At the vdW-DF3-opt1 level, the (010) surface of Pd3Au4Cu (space group C2/m) (10.0 Å film) shows a work function φ of 5.48 eV.
At the HSE level, the (11-20) facet of intermetallic Ba2IrNiZn6 (space group #166) (9.9 Å film) shows a work function φ of 3.19 eV.
At the HSE12s level, a slab model of the (100) surface of cobalt distannide (about 13 Å thick, with Ge for the outermost Sn) shows a work function φ of 4.67 eV.
At the HSE level, a slab model of the (110) surface of intermetallic Mg8La (about 14 Å thick ({100} on the underlying cubic axes)) shows a work function φ of 3.38 eV.
According to HSE, the (10-10) facet of Y2Fe3Si (yttrium iron silicide) (space group #194) (8.8 Å film) (remark: doubtful) has a work function φ of 2.81 eV.
At the r²SCAN level, the (11-20) facet of Ta3WC3 (tantalum tungsten carbide) (space group #160) (7.7 Å film) shows a work function φ of 4.04 eV.
At the GGA-PBEsol level, the (010) facet of CoNi3Si4 (cobalt nickel silicide) (space group #26) (11.3 Å film) shows a work function φ of 4.35 eV.
At the HSE level, the (100) facet of intermetallic CaAl4 (space group #139) (4.3 Å film) shows a work function φ of 3.93 eV.
According to HSE, the (110) facet of intermetallic Sc5RuAu4 (space group #123) (9.3 Å film) has a work function φ of 3.72 eV.
According to HISS, the (001) facet of TiMoSi (titanium molybdenum silicide) (space group #62) (4.0 Å film) has a work function φ of 4.57 eV.
At the GGA-PBEsol level, the (100) facet of SrMnNiGe2 (strontium manganese nickel germanide) (space group #119) (6.2 Å film) shows a work function φ of 3.67 eV.
At the HSE level, the (110) surface of NbCr (space group Pm-3m) (10.8 Å film) shows a work function φ of 4.62 eV.
At the HSE12s level, the (110) surface of RhPt (space group I41/amd) (8.2 Å film) shows a work function φ of 4.58 eV.
According to mBEEF, the (001) facet of N4OSr8 (space group #216) (10.8 Å film) has a work function φ of 2.76 eV.
At the MS-B86bl level, the (010) surface of Mg2Au3Cu (space group Cmmm) (6.7 Å film) shows a work function φ of 4.20 eV.
At the r²SCAN level, a (10-10) film of Zr6PdSe2 (about 13 Å thick (on the ordered crystal's own axes), with Ti for the outermost Zr) (remark: doubtful) shows a work function φ of 3.27 eV.
According to r²SCAN, the (10-10) facet of intermetallic HfPd3Al2 (space group #164) (3.8 Å film) has a work function φ of 3.67 eV.
According to DFT-LDA, the (10-10) facet of intermetallic MoNi5 (space group #189) (15.1 Å film) has a work function φ of 4.97 eV.
According to r²SCAN, the (010) facet of Ti2NiAs (titanium nickel arsenide) (space group #11) (3.6 Å film) has a work function φ of 3.94 eV.
According to r²SCAN+SOC, the (100) facet of intermetallic La4RuIr (space group #65) (18.8 Å film) has a work function φ of 2.62 eV.
According to r²SCAN, O-site As in a sheet of germanium monoxide (12.5% As) (remark: doubtful) has a work function φ of 4.92 eV.
According to GGA-PBEsol, the (010) facet of Co4Al5Si (cobalt aluminum silicide) (space group #12) (5.9 Å film) has a work function φ of 4.75 eV.
At the r²SCAN+SOC level, the (11-20) facet of YTaN2 (yttrium tantalum nitride) (space group #194) (4.7 Å film) shows a work function φ of 3.25 eV.
According to DFT-LDA, the (11-20) facet of ZnInF6 (zinc indium fluoride) (space group #148) (10.5 Å film) has a work function φ of 10.24 eV.